| crystal | symmetry | case | experiment | functional | remark | result |
|---|---|---|---|---|---|---|
| vanadium thallium fluoride (VTlF2) | R-3m | (11-20) surface plane, 4.9 Å thick film | - | DFT-r2SCAN | - | ⟨d_NN⟩ 2.317 Å; slab thickness between the outermost nuclei 3.506 Å; minimum atomic pair distance r_min 1.996 Å |
| Ag3ZnIn8 | Pm-3m | (111) surface, 3.8 Å film | - | DFT-HSE06 | - | electron work function 4.13 eV |
| Tl2HSBr | - | thin film exposing the (100) face, about 12 Å thick, orientation given in the ordered crystal's axes, with indium in place of the outermost thallium | - | DFT-r2SCAN | - | VBM depth below vacuum 4.92 eV |
| WIr3 | Pmmn | (001) surface, 9.6 Å film | - | BEEF-vdW | doubtful: it includes the strain energy of another functional's geometry | surface energy per unit area 2.89 J/m2 |
| La2ScFeO6 | P-1 | - | - | DFT-r2SCAN | not the ground state | cell length a 5.621 Å; lattice parameter b 5.632 Å; unit-cell parameter c 5.663 Å |
| wolframite-type InTaO4 | - | Al atom occupying an In lattice site (Al_In), substituted fraction x = 1/8 | - | r²SCAN+D3(BJ) | doubtful: it includes the strain energy of another functional's geometry | substitution energy E_sub -2.81 eV |
| Ba-Hf-Au-Ga compound BaHfAu2Ga2 | P-6m2 | - | - | DFT-PBEsol | - | lowest zone-center optical phonon frequency (negative if imaginary) 57.82 cm⁻¹ |
| Ga8TeSe5S2 | P3m1 | neutral vacant Se site (Vac_Se) (site 1 of 5), 48 atoms per supercell | - | SCAN0 | - | calculated largest energy gap near the Fermi level 1.554 eV; calculated electronic gap between occupied and empty levels 1.554 eV |
| InGaAsSb | P3m1 | - | - | DFT-PBEsol | - | arithmetic mean of the Voigt and Reuss shear moduli 27.41 GPa; E_Hill 70.20 GPa; C11 93.60 GPa; C12 37.97 GPa; C13 26.07 GPa; C33 112.3 GPa |
| Pb3S2Se (010) | P21/m | 4.2 Å thick film | - | DFT-PBEsol | - | electron affinity (EA) 3.18 eV |
| NbMoS3Se | Pm | sheet, 2 layers | - | DFT (LDA) | - | density of electronic states g(E) within roughly 0.2 eV on either side of the Fermi level 0.594 states/eV per atom |
| Pt-Ni-Ga compound Pt4Ni4Ga | I4/mmm | - | - | r²SCAN-L | - | density of electronic states g(E) within roughly 0.2 eV on either side of the Fermi level 0.935 states/eV per atom; spin polarization near the Fermi level -32.87 %; maximum atom-resolved spin moment 0.554 μ_B |
| Ag-Cu compound Ag3Cu2 | P4/mmm | (110) surface plane, 8.0 Å thick film | - | DFT-PBEsol | - | electron work function 4.50 eV |
| gold aluminum sulfide (AuAlS2) | P2/c | (010) surface plane, 7.1 Å thick film | - | DFT-HSE06 | - | calculated direct gap E_g,dir 2.708 eV |
| titanium rhodium boride (Ti2Rh6B) | Fm-3m | Nb atom occupying a Ti lattice site (Nb_Ti), substituted fraction x = 1/8 | - | DFT-HSE06 | - | substitution energy E_sub 0.57 eV |
| Zr6NbRh5 | Immm | - | - | DFT-PBEsol | - | calculated energy band gap 0.00 eV |
| Nb3W4Mo4 | - | (100) film, about 14 Å thick (on the ordered crystal's own axes), with Co for the outermost W | - | DFT-HSE06 | doubtful | electron work function 4.47 eV |
| potassium iridium oxide (K4IrO4) | C2/m | F atom occupying an O lattice site (F_O), substituted fraction x = 1/16 | - | DFT-r2SCAN | - | maximum atom-resolved spin moment 1.359 μ_B |
| Ta-Nb-Mo compound Ta4NbMo3 | Pmmm | - | - | DFT-r2SCAN | - | cell length a 3.237 Å; lattice parameter b 4.580 Å; unit-cell parameter c 9.157 Å |
| TaV2W3 | P4/mmm | neutral C interstitial, 24-atom cell | - | BEEF-vdW | - | density of electronic states g(E) within roughly 0.4 eV on either side of the Fermi level 0.689 states/eV per atom |
| Ag-Cu-Al-In compound Ag8Cu4Al15In | R3m | - | - | DFT-r2SCAN | - | cell length a 5.825 Å; unit-cell parameter c 45.28 Å |
| magnesium zinc gallium oxide (MgZnGa4O8) | C2/m | neutral vacant O site (Vac_O) (next to 3 Ga and 1 Zn), 28 atoms per supercell | undoped Zn0.5Mg0.5Ga2O4 (alloy, spinel, Fd-3m): optical gap = 4.75 eV (single crystal, optical absorption) | DD-RSH-CAM | - | calculated largest energy gap near the Fermi level 3.362 eV; calculated electronic gap between occupied and empty levels 3.362 eV |
| CaCu6Sb4 | P3 | - | - | r²SCAN+SOC | - | density of electronic states g(E) within roughly 0.4 eV on either side of the Fermi level 0.357 states/eV per atom |
| Ti3C2O | C2/m | Mo atom occupying a Ti lattice site (Mo_Ti) (site 1 of 2), substituted fraction x = 1/18 | - | HSEsol | - | density of electronic states g(E) within roughly 0.4 eV on either side of the Fermi level 0.233 states/eV per atom |
| Sc-Hf-Cu-Ga compound ScHfCuGa | F-43m | neutral Ga on the Sc site (Ga_Sc), 32 atoms per supercell | - | DFT-HSE06 | - | density of electronic states g(E) within roughly 0.4 eV on either side of the Fermi level 0.415 states/eV per atom; spin polarization near the Fermi level 1.41 %; total magnetic moment per cell 6.188 μ_B; maximum atom-resolved spin moment 0.529 μ_B |
| copper aluminum tin selenide (CuAlSnSe4) | Imma | neutral Sn on the Cu site (Sn_Cu), 28 atoms per supercell | - | DFT-r2SCAN | - | average nearest-neighbor outward relaxation at the defect site 0.162 Å; largest atomic shift in the host crystal 0.230 Å |
| A15 Ta3Au | Pm-3n | La atom occupying a Ta lattice site (La_Ta), substituted fraction x = 1/24 | - | optPBE-vdW | - | density of electronic states g(E) within roughly 0.4 eV on either side of the Fermi level 1.035 states/eV per atom |
| Sr2Pt6BSb | R-3m | Al substituting for B, 1 in 4 | - | DFT-HSE06 | - | density of electronic states g(E) within roughly 0.4 eV on either side of the Fermi level 0.321 states/eV per atom |
| Cd3B2O6 | P-1 | neutral vacant B site (Vac_B) (site 1 of 2), supercell size: 44 atoms, reference: pure elements | - | r²SCAN+D3(BJ) | doubtful: it includes the strain energy of another functional's geometry | formation energy 9.28 eV |
| scandium sulfide (ScS) | P63/mmc | (10-10) surface plane, 6.1 Å thick film | - | rev-vdW-DF2 | - | electron work function 3.89 eV |
| Mg2HgZnSe4 | I-42m | - | - | DFT-PBEsol | - | formation energy per atom -0.81 eV per atom |
| lanthanum palladium indium germanide (La2Pd4InGe3) | P-4m2 | neutral O interstitial (O_i), supercell size: 30 atoms, reference: pure elements | - | TM | doubtful: it includes the strain energy of another functional's geometry | formation energy -2.68 eV |